DFT results

Calculations on a neutral B interstitial in CaMg2Cu2 (space group C2/m) (45-atom cell, from the pure elements) with DFT (LDA) (remark: doubtful: it includes the strain energy of another functional's geometry) yield a formation energy of 1.55 eV.

With BEEF-vdW, we obtain for neutral As_Ga in monoclinic AlAs₄Ga₂In (space group C2/m) (relative to the pure elements, supercell of 32 atoms) (remark: doubtful: it includes the strain energy of another functional's geometry) a formation energy of 0.56 eV.

Calculations on neutral V_La in trigonal Co₂In₄La₃ (space group P3) (relative to the pure elements, supercell of 27 atoms) with PET-OMat-S (machine-learned potential) yield a formation energy of 2.49 eV.

With GAM, we obtain for neutral V_Cl in monoclinic Al₂BrClTe₂ (space group Cm) (relative to the pure elements, supercell of 36 atoms) (remark: doubtful: it includes the strain energy of another functional's geometry) a formation energy of 3.12 eV.

Calculations on a neutral Ga interstitial in InGa5P4As2 (space group C222) (24-atom cell, from the pure elements) with WC (remark: doubtful: it includes the strain energy of another functional's geometry) yield a formation energy of 3.07 eV.

With DFT (LDA), we obtain for a neutral La vacancy in LaYP2 (space group P4/mmm) (32-atom cell, from the pure elements) (remark: doubtful: it includes the strain energy of another functional's geometry) a formation energy of 7.37 eV.

With PET-OMAD-S (machine-learned potential), we obtain for neutral Hᵢ in tetragonal AuGa₄La₂Rh₃ (space group P4̄m2) (relative to the pure elements, supercell of 30 atoms) (remark: doubtful: it relaxed to a cell whose proportions differ from the given one's by over 8%) a formation energy of -0.25 eV.

Calculations on neutral Agᵢ in tetragonal AgC₂Na (space group P4/mmm) (relative to the pure elements, supercell of 32 atoms) with DFT-HSE06 (remark: doubtful: it includes the strain energy of another functional's geometry) yield a formation energy of 1.61 eV.

With DFT-PBEsol, we obtain for neutral V_Pd in tetragonal Hf₂Ni₉Pd (space group P4/mmm) (relative to the pure elements, supercell of 48 atoms) a formation energy of 1.75 eV.

With r²SCAN+rVV10, we obtain for neutral V_Ga (site 2 of 4) in orthorhombic AlGa₄InP₆ (space group Pmm2) (relative to the pure elements, supercell of 24 atoms) a formation energy of 4.85 eV.

With DFT-r2SCAN, we obtain for neutral V_Zr (site 2 of 3) in hexagonal HfN₃Zr₂ (space group P6̄m2) (relative to the pure elements, supercell of 48 atoms) a formation energy of 4.21 eV.

With DFT-PBEsol, we obtain for neutral V_Cu (next to 2 Au and 6 Sn) in trigonal Au₂Cu₃InSn₆ (space group P3̄m1) (relative to the pure elements, supercell of 36 atoms) a formation energy of 0.19 eV.

With r²SCAN+rVV10, we obtain for a neutral Mo interstitial in WMo2VSe8 (space group Pmm2) (24-atom cell, from the pure elements) (remark: doubtful: the cells may differ in a second way, such as a distortion that only some of them made, so their differences needn't come from the stated change) a formation energy of 1.47 eV.

With PET-OMat-S (machine-learned potential), we obtain for neutral Bᵢ in rhombohedral BCl₂CsO₃Zn₂ (space group R32) (relative to the pure elements, supercell of 36 atoms) a formation energy of 3.15 eV.

With DFT-PBEsol, we obtain for neutral Caᵢ in tetragonal Ca₅P₂Sb (space group I4/mcm) (relative to the pure elements, supercell of 32 atoms) a formation energy of 2.46 eV.

Calculations on neutral V_Ni in tetragonal NiSi₂ (nickel disilicide) (space group I4/mmm) ((001) biaxial strain ε = -0.75%, 24-atom cell, Ni-rich limit) with PET-OMat-S (machine-learned potential) yield a formation energy of 2.33 eV.

Calculations on neutral V_Sc (13-fold site) in tetragonal Co₂GaSc₃ (space group P4/mmm) (relative to the pure elements, supercell of 24 atoms) with DFT-PBEsol yield a formation energy of 2.74 eV.

Calculations on neutral Ptᵢ in tetragonal GaPt₁₂Y₃ (space group P4/mmm) (relative to the pure elements, supercell of 32 atoms) with MS0 (remark: doubtful: it includes the strain energy of another functional's geometry) yield a formation energy of 2.11 eV.

With DFT-HSE06, we obtain for neutral V_Sb (next to 6 In and 2 Sb) in orthorhombic AsIn₆Sb₅ (space group Amm2) (relative to the pure elements, supercell of 24 atoms) (remark: doubtful: it includes the strain energy of another functional's geometry) a formation energy of 0.65 eV.

With DFT-HSE06, we obtain for neutral V_N in tetragonal La₂N₂Ni (space group I4/mmm) (relative to the pure elements, supercell of 25 atoms) (remark: doubtful: it includes the strain energy of another functional's geometry) a formation energy of 2.65 eV.

With DFT-r2SCAN, we obtain for neutral Nᵢ in tetragonal Ge₂SiSr₅ (space group I4/mcm) (relative to the pure elements, supercell of 32 atoms) a formation energy of -1.02 eV.

With SevenNet-0 (machine-learned potential), we obtain for neutral P_In (next to 1 N) in orthorhombic In₄NP₃ (space group Pmm2) (relative to the pure elements, supercell of 32 atoms) a formation energy of 0.08 eV.

With rev-vdW-DF2, we obtain for a neutral vanadium antisite on the tungsten site (site 3 of 3) in trigonal CN₄V₂W₃ (space group P3m1) (relative to the pure elements, supercell of 40 atoms) (remark: doubtful: it includes the strain energy of another functional's geometry) a formation energy of -2.56 eV.

Calculations on neutral V_Se (site 1 of 3) in monoclinic Ga₈S₄Se₃Te (space group Pm) (relative to the pure elements, supercell of 32 atoms) with optPBE-vdW (remark: doubtful: it includes the strain energy of another functional's geometry) yield a formation energy of 2.57 eV.